Simulation summary

GLLB-SC predicts that PbHgS₂ (P3m1) has a calculated minimum direct band gap of 1.749 eV.
HSE gives ordered Ta₁.₅Nb₀.₅O₅ (Amm2) (+1.5% [100] uniaxial strain) a calculated bandgap energy of 4.11 eV.
GGA-PBEsol gives Ge7Si3 (R3m) (-3% uniaxial strain along [11-20], other dimensions held) a strain energy per atom of 10.08 meV per atom and a uniaxial tensile stress (negative in compression) of -4.986 GPa.
LAK predicts that Ce₂YScO₆ (P3m1) (at p = 8 GPa) has a maximum local spin moment of 0.981 Bohr magnetons.
EAM (force field) predicts that B11 TiCu (at p = 6 GPa) has a frequency of the lowest Γ-point optical mode (negative values denote imaginary frequencies) of 180.5 cm⁻¹.
PBE+D3(BJ) gives WHfS2Se2 (Pm) (on the lattice of WMoS2Se2) a density of states N(E) averaged over approximately EF ± 0.4 eV of 0.577 states/eV per atom.
LDA gives an isolated sheet of SnS₂ (under an in-plane biaxial strain of +3%) a frequency of the lowest Γ-point optical mode (negative values denote imaginary frequencies) of 195.7 cm⁻¹.
rev-vdW-DF2 predicts that TaW₂ (P-3m1) has a density of states N(E) averaged over approximately EF ± 0.2 eV of 0.432 states/eV per atom and an average Fermi velocity of 7.905 10⁵ m/s.
GGA-PBE predicts that Al₃As₂PO₁₂ (C2) (+0.8% [001] uniaxial strain) has a strain energy per atom of 0.123 meV per atom and a uniaxial tensile stress (negative in compression) of 0.557 GPa.
PET-OMat-S (machine-learned potential) predicts that ordered Hg₀.₅Zn₀.₅Al₃ (P4/mmm) (-1.2% (110) biaxial strain) has a cell volume per atom of 17.4 Å^3/atom.
PET-OMat-S+D3(BJ) (machine-learned potential) gives ordered In₀.₇₅Ga₀.₂₅S (P3m1) a single-crystal elastic constant C44 of 8.86 GPa and a VRH Poisson's ratio of 0.277.
GGA-PBEsol predicts that RhPt (P4/mmm) (+0.8% (110) biaxial strain) has a density of states N(E) averaged over approximately EF ± 0.2 eV of 1.747 states/eV per atom, a strain energy per atom of 2.075 meV per atom and a half-trace of the in-plane stress tensor (compression negative) of 2.961 GPa.